First-principles data

With GFN1-xTB (tight binding), we obtain for ordered Ge0.5625Si0.4375 in Pm (ε_biax = -1.2% in the (100) plane) a ΔE vs. the undeformed cell of 3.004 meV/atom and a mean in-plane stress (negative in compression) of -1.740 GPa.
With DFT (r2SCAN), we obtain for In4Ga3As7 in R3m (-3% biaxial strain parallel to (0001), zero out-of-plane strain) a ΔE vs. the undeformed cell of 23.55 meV/atom and a mean in-plane stress (negative in compression) of -5.173 GPa.
Calculations on CdAlGaS4 in I-4 (-2% biaxial strain in the (110) plane) with MACE-MPA-0 (machine-learned potential) yield a ΔE vs. the undeformed cell of 4.861 meV/atom and a mean in-plane stress (negative in compression) of -1.691 GPa.
Calculations on SnPbSi2Ge4 in Fmm2 (-4.5% biaxial strain parallel to (001), zero out-of-plane strain) with GFN1-xTB (tight binding) yield a ΔE vs. the undeformed cell of 54.21 meV/atom and a mean in-plane stress (negative in compression) of -7.942 GPa.
With PET-MAD-S 1.6 (machine-learned potential), we obtain for Mg3Cu5 in C222 (-2% axial strain in the [001] direction) a ΔE vs. the undeformed cell of 2.140 meV/atom and a uniaxial stress (+ tensile, − compressive) of -2.543 GPa.
Calculations on β′-TaRu (ε_biax = -1% in the (110) plane) with PET-OMAD-S (machine-learned potential) yield a ΔE vs. the undeformed cell of 2.766 meV/atom and a mean in-plane stress (negative in compression) of -2.978 GPa.
Calculations on Pb3MgSnS5 in I4mm (ε_biax = +2% in the (100) plane) with SevenNet-l3i5 (machine-learned potential) yield a ΔE vs. the undeformed cell of 4.197 meV/atom and a mean in-plane stress (negative in compression) of 1.240 GPa.
With DFT (r2SCAN), we obtain for ScInGa2Al2N6 in Cm (ε_biax = -0.5% in the (100) plane) a ΔE vs. the undeformed cell of 0.655 meV/atom and a mean in-plane stress (negative in compression) of -1.550 GPa.
Calculations on Ba2TiSnO6 in Pmm2 (+1.5% biaxial strain in the (001) plane, other dimensions held) with rigid-ion Morse (force field) (remark: doubtful) yield a ΔE vs. the undeformed cell of 6.502 meV/atom and a mean in-plane stress (negative in compression) of 4.957 GPa.
With GFN1-xTB (tight binding), we obtain for Ti4CN3 in P4/mmm (-1% axial strain in the [001] direction) a ΔE vs. the undeformed cell of 0.793 meV/atom and a uniaxial stress (+ tensile, − compressive) of -3.122 GPa.
Calculations on ordered Ga0.8Al0.2As in I-4 (ε_biax = -1.6% in the (001) plane) with PET-OMat-S (machine-learned potential) yield a ΔE vs. the undeformed cell of 4.144 meV/atom and a mean in-plane stress (negative in compression) of -1.752 GPa.
With PET-OMat-S (machine-learned potential), we obtain for 14H-SiC in P3m1 (ε_biax = +0.75% in the (10-10) plane) a ΔE vs. the undeformed cell of 1.876 meV/atom and a mean in-plane stress (negative in compression) of 3.816 GPa.
Calculations on hexagonal diamond Si in P63/mmc (+1.2% uniaxial strain along [1-100]) with modified Tersoff (force field) yield a ΔE vs. the undeformed cell of 1.577 meV/atom and a uniaxial stress (+ tensile, − compressive) of 2.092 GPa.
With DFT (r2SCAN), we obtain for perovskite KZnF3 in Pm-3m (uniaxial ε_[001] = -2.25%, ε⊥ = 0) a ΔE vs. the undeformed cell of 3.932 meV/atom and a uniaxial stress (+ tensile, − compressive) of -3.914 GPa.
Calculations on rock-salt NaCl (+2% axial strain in the [001] direction) with DFT-PBEsol yield a ΔE vs. the undeformed cell of 0.991 meV/atom and a uniaxial stress (+ tensile, − compressive) of 0.930 GPa.
With DFT (r2SCAN), we obtain for SnSi5 in P3m1 (ε_biax = +2.4% in the (0001) plane) a ΔE vs. the undeformed cell of 14.66 meV/atom and a mean in-plane stress (negative in compression) of 4.236 GPa.